Formula & Symmetry & System & Functional & Remark & Result \\
\hline
ZnO (P63mc) with Lu on 1.39% of the Zn sites (5.9×10²⁰ cm⁻³) & - & periodic array of neutral dopants, at the undoped r2SCAN lattice, no spin-orbit coupling & LAK on r²SCAN geometries & not checked against measurements & root-mean-square matrix element for electron scattering by dopants, multiplied by the cell volume, at wavevector transfer 0.40 Å⁻¹ and 0.54 eV from the band edge 38 eV Å³ \\
an extra Zr atom in amorphous Ni55W45 & - & relaxed from the largest voids, mean over sites & RPBE on r²SCAN geometries & the same calculation in r2SCAN missed its lab check; a learned potential made the glass; other atoms move most in some hops; single hops understate the barrier to diffusion & activation energy of the lowest-barrier elementary jump 2.57 eV \\
ordered Mg$_{0.75}$Cd$_{0.25}$Te & P-43m, no. 215 & Mo atom occupying a Cd lattice site, chemically ordered alloy & r²SCAN+rVV10 & the spin is unsure & number of unpaired spins in charge state +2 2; number of unpaired spins in charge state +1 3; number of unpaired spins in charge state -1 5; m$_{loc}$(Mo), q = +2, PAW-sphere projection 1.74 μB; m$_{loc}$(Mo), q = +1, PAW-sphere projection 2.53 μB; m$_{loc}$(Mo), q = -1, PAW-sphere projection 3.72 μB \\
Pd2Si & P-62m & interstitial B, another low site, B next to 6 Pd and 2 Si, host Si displaced off the lattice sites, 1.06 Å from the nearest ideal Si site & r2SCAN & not checked against measurements & energy relative to the most stable r2SCAN site (B with 2 Si and 3 Pd neighbors) excluding zero-point energy 0.11 eV \\
pristine anatase TiO$_{2}$(101) surface & - & band of the Mo-O stretch of O bonded to Mo and two Ti (one mode per cell) at the reacting site before the step MoO2Cl* → MoO2* + Cl* (earlier: MoO2Cl2 dissociates at its bond to Cl), cell area 1.2 nm² & r²SCAN+rVV10 & not checked against measurements & per-cell infrared absorption intensity for light polarized normal to the surface 69 km/mol \\
single Cu adatom on Pt(111) with both in-plane lattice constants reduced by 1.5% & - & - & r²SCAN+rVV10 & this method missed its lab check on metal adatoms; the program warned about an electronic state & E$_{ads}$ (vs. isolated atom, negative = bound) -3.657 eV \\
the reaction AlH(CH3)2I* + Cu* → Al(CH3)2I* + CuH* on Al/Cu-terminated θ-CuAl2(101) & - & - & r²SCAN+rVV10//rev-vdW-DF2 & this method puts whole depositions too far uphill; a bond is so stretched that an adsorbate may be little more than its pieces; an adsorbate has partly split & reaction energy with each species adsorbed separately 0.27 eV \\
the reaction Si2H6* + Br* → SiH3SiH2* + HBr* on Si-terminated tetragonal WSi2(112) precovered with 6.4 Br per nm² & - & 1.24 nm² cell & harmonic transition-state theory on rev-vdW-DF2 & this method missed its lab check on clean surfaces' barriers; the surface itself rearranges; the layer rearranges into a higher form than its reference, and a lower one may exist; the layer has a lower arrangement that the search missed & log10 k$_{fwd}$ (s⁻¹ per site, unit coverages) at 200 °C -8.9; log10 k$_{fwd}$ (s⁻¹ per site, unit coverages) at 300 °C -5.2; log10 k$_{fwd}$ (s⁻¹ per site, unit coverages) at 400 °C -2.6 \\
gaseous Rh(OH)3 & - & name: trihydroxorhodium & G0W0@ωB97X-D3(BJ)//ωB97X-D3(BJ) & not checked against measurements & negative of the energy of occupied level 7 relative to vacuum, counted from the highest, degenerate levels grouped 17.2 eV; negative of the energy of occupied level 8 relative to vacuum, counted from the highest, degenerate levels grouped 30.8 eV \\
Ru$_{48}$Ta$_{12}$C$_{40}$ in the amorphous state & - & melt-quench model, fixed atomic positions & r²SCAN + Kubo-Greenwood on PBEsol geometries & this method missed its lab check on glasses; some light atoms bonded to each other; a learned potential made the glass & zero-temperature resistivity 193 uOhm cm \\
gas-phase ligand-exchange pathway from Cu(acac)2 + Al(C$_{2}$H$_{5}$)$_{3}$ to Cu(C$_{2}$H$_{5}$)(acac) + Al(C$_{2}$H$_{5}$)$_{2}$(acac) & - & acac: acetylacetonate & ωB97X-D3(BJ) & - & transition-state entropy at 298 K and 1 bar (relative to the separated reactants, doublet path, step 2 of 2) -217.1 J/(mol K); zero-point contribution to the transition-state enthalpy (relative to the separated reactants, doublet path, step 2 of 2) 8.9 kJ/mol \\
AlN(0001), with NH2 on three in four of the top Al atoms and NH3 on the rest & - & band of the Al-N stretch of NH3 bonded to Al (mixed with the motion of the slab's own bonds; wag of NH2 bonded to Al; 5 modes per cell), 1.0 nm² cell & rev-vdW-DF2 & the slab has an unscreened polarization field & mean bond length ⟨r⟩ of the stretching bonds 1.943 Å \\